GaAlSb2 (space group P-4m2), Gd on Ga's site, an ordered alloy by r²SCAN+rVV10 with HSE06 band edges → only stable charge 0.00 e